First-principles data

* tetragonal SrSiP₂ in #122: r2SCAN electron density of states mass 0.59 m_e, effective density of conduction states at 300 K 1.1e+19 per cm³, distance to the next conduction band 1.22 eV, hole mass 0.47 m_e, hole density of states mass 0.48 m_e, effective density of valence states at 300 K 8.3e+18 per cm³
* rhombohedral Na₄DyEr₃Se₈ in #166: r2SCAN+rVV10 electron density of states mass 1.2 m_e, effective density of conduction states at 300 K 3.3e+19 per cm³, distance to the next conduction band 0.00 eV, hole mass 0.72 m_e, hole density of states mass 1.4 m_e, effective density of valence states at 300 K 4.3e+19 per cm³
* monoclinic Cd₂ZnTe₃ in #9: r2SCAN+rVV10 electron density of states mass 0.10 m_e, effective density of conduction states at 300 K 8e+17 per cm³, distance to the next conduction band 0.72 eV, hole mass 0.56 m_e, hole density of states mass 1.4 m_e, effective density of valence states at 300 K 4.1e+19 per cm³
* tetragonal Rb₂CdI₂Cl₂ in #139: r2SCAN+rVV10 electron density of states mass 0.46 m_e, effective density of conduction states at 300 K 7.9e+18 per cm³, distance to the next conduction band 2.49 eV, hole mass 3.1 m_e, hole density of states mass 10 m_e, effective density of valence states at 300 K 8.1e+20 per cm³
* La2TiNbN5 in Cmc21: r2SCAN electron density of states mass 0.63 m_e, effective density of conduction states at 300 K 1.2e+19 per cm³, distance to the next conduction band 1.01 eV, hole mass 1.0 m_e, hole density of states mass 1.9 m_e, effective density of valence states at 300 K 6.6e+19 per cm³
* Ca4Hf4O11 in Pm: r2SCAN electron density of states mass 1.1 m_e, effective density of conduction states at 300 K 3e+19 per cm³, distance to the next conduction band 0.29 eV, hole mass 0.67 m_e, hole density of states mass 0.68 m_e, effective density of valence states at 300 K 1.4e+19 per cm³
* cubic SrZr₃O₄F₆ in #225: r2SCAN electron density of states mass 23 m_e, effective density of conduction states at 300 K 2.7e+21 per cm³, distance to the next conduction band 0.02 eV, hole density of states mass 27 m_e, effective density of valence states at 300 K 3.5e+21 per cm³, distance to the next valence band 0.39 eV
* orthorhombic BaDy₂Se₄ in #62: r2SCAN+rVV10 electron density of states mass 0.54 m_e, effective density of conduction states at 300 K 9.9e+18 per cm³, distance to the next conduction band 0.25 eV, hole mass 0.73 m_e, hole density of states mass 1.1 m_e, effective density of valence states at 300 K 3e+19 per cm³
* triclinic CuNbO₃Cl in #2: r2SCAN electron density of states mass 9.3 m_e, effective density of conduction states at 300 K 7.1e+20 per cm³, distance to the next conduction band of its spin 1.78 eV, hole mass 4.6 m_e, hole density of states mass 7.8 m_e, effective density of valence states at 300 K 5.4e+20 per cm³
* Y6IrI10 in P-1: r2SCAN+rVV10 electron density of states mass 5.5 m_e, effective density of conduction states at 300 K 3.2e+20 per cm³, distance to the next conduction band of its spin 0.61 eV, distance to the conduction bottom of the other spin 0.64 eV, hole mass 1.8 m_e, hole density of states mass 2.5 m_e
* tetragonal MgTe in #136: r2SCAN+rVV10 electron density of states mass 0.21 m_e, effective density of conduction states at 300 K 2.3e+18 per cm³, distance to the next conduction band 0.21 eV, hole mass 1.1 m_e, hole density of states mass 1.8 m_e, effective density of valence states at 300 K 5.8e+19 per cm³
* cubic Ba₂ErRuO₆ in #225: r2SCAN electron density of states mass 1.5 m_e, effective density of conduction states at 300 K 4.6e+19 per cm³, distance to the next conduction band of its spin 0.51 eV, hole mass 2.6 m_e, hole density of states mass 3.4 m_e, effective density of valence states at 300 K 1.5e+20 per cm³